Computed values

Formula	Space group	System	Functional	Remark	Result
amorphous InGaZnO4 of low density (4.75 g/cm³)	-	Ga atom (bonded to 4 O; 3.80 Å from the defect) at an O vacancy holding two H (charge 0; as two H on metals; the missing O was bonded to 1 In and 3 Zn; nearest metals Zn at 1.9 Å, In at 2.0 Å, Zn at 2.1 Å, Zn at 2.9 Å and Zn at 3.1 Å)	r²SCAN	not checked against measurements; a learned potential made the glass; with the core hole its sign may differ	initial-state Ga 1s binding-energy shift (relative to its element's mean in the defect-free film) -0.45 eV; initial-state Ga 1s binding-energy shift (relative to the same atom without the defect) -0.08 eV
Si-I	-	Cd at a substitutional site (Cd_{Si}), charge 0, spin 1, about C3v symmetry, nucleus: Cd with 4 Si at 2.47 to 2.58 Å, part of the defect, 2.57 Å from the atom with the most spin	DD-PBE0 on HSE06 geometries	the ground state is unsure; the isotropic part lacks core polarization	isotropic ¹¹¹Cd hyperfine coupling a 114 MHz; axial ¹¹¹Cd hyperfine coupling b (A∥ = a + 2b) 32.3 MHz
O vacancy holding two H in amorphous In-Ga oxide (In:Ga = 3:1)	-	EF at the conduction band edge, referenced to half the total energies of O2 and H2	DD-PBE0	a learned potential made the glass; not checked against measurements	standard deviation over sites of the formation energy (charge +2) 0.51 eV; standard deviation over sites of the formation energy (charge 0) 0.28 eV
gaseous PtMe2	-	name: dimethylplatinum	ωB97M-V//ωB97X-D3(BJ)	-	Pt 5d share of the extra electron's orbital in the relaxed anion 50 %; C 2p share of the extra electron's orbital in the relaxed anion 38 %; C 2s share of the extra electron's orbital in the relaxed anion 4 %; root-mean-square radius of the extra electron's orbital in the relaxed anion 1.8 Å
beta-Si3N4 (0001) surface, 6.0 NH2/nm² + 6.0 NH/nm²	-	reaction N-Hf(NH2)2(NEtMe)* + NH3 → N-Hf(NH2)3* + HNEtMe (co-reactant's ligand exchange; following N-H* + Hf(NEtMe)4 → N-Hf(NEtMe)3* + HNEtMe and then N-Hf(NEtMe)3* + NH3 → N-Hf(NH2)(NEtMe)2* + HNEtMe and then N-Hf(NH2)(NEtMe)2* + NH3 → N-Hf(NH2)2(NEtMe)* + HNEtMe; the grafted Hf is bonded to one NH and one NH2 of the surface), 1.50 nm² supercell	RPBE//r2SCAN+rVV10	not checked against measurements	adsorption energy before reaction (negative if bound) -0.07 eV; reaction energy (from the separated reactants to the separated products) -0.46 eV; reaction energy (from the separated reactants to the separated products, at the best site found) -0.33 eV; reaction energy (from the separated reactants to the adsorbed products, before desorption) 0.35 eV; desorption energy of the gaseous product -0.81 eV
gaseous TiCp	-	name: (cyclopentadienyl)titanium	PBE0-D3(BJ)//ωB97X-D3(BJ)	not checked against measurements; a ground state's spin is unsure	vertical ionization energy 5.58 eV; adiabatic ionization energy 5.50 eV; adiabatic electron affinity 0.33 eV; anion vertical detachment energy 0.37 eV
initially bare Mo(110), after adsorbing 14.3 F per nm²	-	reaction F(g) → F(surface), 0.84 nm² cell	r2SCAN+rVV10	this method missed its lab check	mean reaction energy (from zero up to this coverage) -5.14 eV
SiN adspecies on the Si termination of CoSi2(111)	-	-	RPBE//rev-vdW-DF2	the same calculation in rev-vdW-DF2 missed its lab check	formation energy (against NH3(g), SiH4(g) and H2(g)) 0.74 eV
Al(CH3)ClI adsorbed on Al/Sc-terminated Al3Sc(111)	-	-	rev-vdW-DF2	some starts fell apart, so it may be short-lived	zero-point energy change on adsorption 0.01 eV; net Bader charge on the adsorbate -0.84 e; work function change on adsorption (one adsorbate per 1.16 nm²) 0.10 eV; highest harmonic wavenumber of the adsorbate 3018 cm-1
CH3C(C)CH2(ads) → CH3C(C)CH(ads) + H(ads) on Si-terminated TaSi2(10-12)	-	-	harmonic transition-state theory on rev-vdW-DF2	this method missed its lab check on barriers	log10 of the backward rate constant in s⁻¹ (300 °C, per site at unit coverages) 3.7
C	Fd-3m	uniaxial tension along [111] superimposed on a constant hydrostatic pressure of 4 GPa, other stress components relaxed, stress and strain relative to the hydrostatic state	PBEsol	not checked against measurements	ideal tensile strength (first peak of the true stress) 93.0 GPa; engineering tensile strain at the peak stress 13.4 %
orthorhombic antipolar polymorph of HfO2 with Pbca symmetry	-	on a (101) polar-phase template at +2% epitaxial strain, each phase in its own minimum-energy orientation	PBEsol	not checked against measurements	shortest edge of the pseudocubic cell 5.024 Å; middle edge of the pseudocubic cell 5.118 Å; longest edge of the pseudocubic cell 5.250 Å
wurtzite ZnO	P63mc	In on Zn's site next to a vacancy of Zn, charge +1, spin 1, about Cs symmetry, nucleus: In with 4 O at 1.99 to 2.14 Å, part of the defect, 4.57 Å from the atom with the most spin	r2SCAN on HSE06 geometries	the sign means little, as η is near 1	quadrupole coupling eQVzz/h of ¹¹⁵In 217 MHz
amorphous SiO2 with 4.1×10¹⁴ OH/cm²	-	reaction O-H* + Si(nPr)Cl3 → O-Si(nPr)Cl2* + HCl (Si(nPr)Cl3 = trichloro(propyl)silane), surface cell area 1.45 nm²	HSE06-D3(BJ)//r2SCAN+rVV10	r2SCAN+rVV10 missed its lab check on barriers; one patch of a glass that a learned potential made; the slab has a lower form	activation barrier (from the adsorbed state) 1.38 eV; transition-state energy (relative to the separated reactants) 0.39 eV
C2H5 adspecies on the Si termination of Mo5Si3(110)	-	-	r2SCAN+rVV10//rev-vdW-DF2	the same calculation in rev-vdW-DF2 missed its lab check	formation energy (against CH4(g) and H2(g)) 0.81 eV
cubic BP	-	F-on-P substitution (F_{P}), 1E20 defects/cm3, defect charge +1 e, 1 unpaired e⁻, F relaxed away from the ideal site, free-carrier scattering not included	HSE06 (partly with r2SCAN force constants) + T-matrix and Boltzmann transport	the same calculation in r2SCAN missed its lab check on dopants that give free carriers; leaves out scattering by the defect's spin or reorientation; from a small supercell, whose images affect the defect strongly	lattice thermal conductivity at 300 K (free paths limited by boundaries to 20 nm) 24.4 W/(m K); lattice thermal conductivity at 300 K (free paths limited by boundaries to 100 nm) 47.6 W/(m K); lattice thermal conductivity at 300 K (free paths limited by boundaries to 1000 nm) 73.8 W/(m K)
unsupported 2-cation-layer Hf0.5Zr0.5O2 (110) slab cleaved from the tetragonal P42/nmc phase	-	orientation given for a 3.6 × 3.6 × 5.2 Å bulk cell, Hf planes alternating with Zr planes, adsorbate-free, no symmetry breaking allowed	one-shot HSE06 on r2SCAN+rVV10 orbitals and geometries	not checked against measurements; keeps its phase only while its symmetry is held; the k-mesh can miss a band edge	ionisation energy (mean of both faces) 7.84 eV; electron affinity (mean of both faces) 5.18 eV; theoretical band gap (counting any surface states) 2.65 eV
fcc Cu Σ3(111)[1-10] symmetric tilt GB (coherent twin) with Al solute	-	substitutional at Cu site, 3.01 solute atoms/nm²	r2SCAN + Landauer transport	this method missed its lab check on pure metals' clean boundaries; the solute hardly binds there; the solute's site lies off the boundary plane; may not be converged	specific resistance added to the clean boundary's 0.0376 fΩ m²; specific resistance 0.0627 fΩ m²; mean electron reflection probability 6.54 %; Landauer conductance per area 1.043 ×10¹⁵ S/m²
bare α-Al2O3(0001)	-	ordered monolayer of the phosphonic acid C6H7O3P (R-PO(OH)2 → RPO3H* + H*, R = phenyl, H* on a surface anion), 5.11 molecules per nm², 2 per cell	rev-vdW-DF2	this kind of calculation missed its lab check; such changes were mostly too negative; protons moved, so the layer isn't quite the equation's product; includes a rearrangement of the surface	change in work function on coating (the step in the vacuum level, with no band bending) -0.60 eV
one Li atom on a perfect, vacancy-free 1H-MoTe2 ML sheet (freestanding)	-	-	RPBE on r2SCAN+rVV10 geometries	not checked against measurements	barrier to pass through the sheet from where it lands 1.39 eV
SiOC(CH3)(CHC(CH3)(O)) surface species on Rh(111)	-	-	rev-vdW-DF2	this method missed its lab check	formation energy (against CH4(g), H2O(g), SiH4(g) and H2(g)) 2.34 eV
reaction SiFClBr2(g) → SiClBr2(g) + F(g)	-	-	CCSD(T)//ωB97X-D3(BJ)	not checked against measurements	bond dissociation energy at 0 K 6.52 eV
SiF4* → SiF3* + F* on Si-terminated tetragonal MoSi2(112) with 7.3 preadsorbed Si atoms/nm²	-	supercell area of 1.24 nm²	harmonic transition-state theory on rev-vdW-DF2	this method missed its lab check on clean surfaces' barriers; the search may have missed a lower arrangement of the layer	log10 of the forward rate constant in s⁻¹ (200 °C) 5.4; log10 of the forward rate constant in s⁻¹ (300 °C) 6.5; log10 of the forward rate constant in s⁻¹ (400 °C) 7.2; log10 of the reaction probability per collision from the gas (300 °C) -6.3
reaction tmm* → CH2C(CH)CH2* + H* on Ru(0001)	-	tmm: trimethylenemethane	rev-vdW-DF2	-	C-H distance in the transition state (breaking bond) 1.60 Å; magnitude of the transition state's imaginary frequency (rigid slab) 811 cm-1; net Bader charge on the adsorbate in the transition state -0.57 e; zero-point correction to the forward barrier -0.18 eV
product complex of the vapor-phase ligand redistribution AlF3 + SiCl4 → AlClF2 + SiCl3F	-	2S+1 = 1	PW6B95-D3(BJ)//ωB97X-D3(BJ)	not checked against measurements	enthalpy at 298 K relative to the separated reactants -80.2 kJ/mol
ZrO2:Dy (Pca2₁, 6.25% cation-site substitution, 1.56% of O sites vacant for charge balance)	-	unstressed, a single quasi-random Zr30Dy2O63 supercell, uniform P reversal in which polar and spacer layers trade places	r2SCAN+rVV10	not checked against measurements	switching barrier 32.9 meV per formula unit; energy of the reversed state relative to the start, with the dopants left in place 16.4 meV per formula unit; spontaneous polarization (half the charge switched along c) 47.4 μC/cm²
process CH3C(O)OOH + SiHF2(OH) → CH3COOH + SiF2(OH)2 in the aqueous phase	-	un-ionized molecules at 1 M in pure water, without explicit solvation	PBE0-D3(BJ)/SMD//B3LYP-D4	checked against only a few measurements	Gibbs energy of reaction at 25 °C -439.2 kJ/mol
an isolated pair of neutral Si and Tc atoms	-	lowest electronic state found, positive if the Tc end is positive	scalar-relativistic r2SCAN	-	dipole moment (1.8 Å apart) 1.49 D; dipole moment (2 Å apart) 1.97 D
amorphous Si2N2O (1.7 NH2/nm², 3.4 OH/nm², 3.4 NH/nm²)	-	reaction SiCl4 → SiCl3* + Cl*, surface cell area 1.18 nm²	optB88-vdW//r2SCAN+rVV10	r2SCAN+rVV10 missed its lab check on barriers; its edge-sharing tetrahedra may be unusually reactive; one patch of a glass that a learned potential made; the slab has a lower form	activation barrier (from the adsorbed state) 0.64 eV; transition-state energy (relative to the separated reactants) 0.09 eV
interstitial hydrogen in amorphous indium gallium zinc oxide (In:Ga:Zn = 3:1:1)	-	In–H–In bridge in charge state -1, bonds of 1.85 and 2.03 Å, min. H···O separation 2.44 Å	r²SCAN	a learned potential made the glass; this method's wavenumbers just missed their lab check	highest harmonic wavenumber of H 1384 cm-1; Bader charge of H -0.43 e
chlorine-on-oxygen substitutional defect in amorphous indium-gallium-zinc oxide (In:Ga:Zn molar ratio of 2:3:1)	-	at an O site with original bond lengths of 1.85 and 2.02 Å (Ga–O) and 2.09 Å (In–O), EF at the CBM, relative to ½Cl2 and ½O2	HISS	a learned potential made the glass; not checked against measurements; one site in one model	formation energy (charge +1) 1.73 eV; formation energy (charge -1) 3.83 eV
CuAl2	I4/mcm	S migration by the interstitial mechanism, in the fastest direction, along [001], under 1 bar of S2, as if the solution stayed dilute and no compound formed	PBEsol + harmonic transition-state theory on rescaled r2SCAN geometries and vibrations	not checked against measurements	log10 of the permeability in atoms/(m s) (400 °C) 12.2; log10 of the permeability in atoms/(m s) (800 °C) 14.3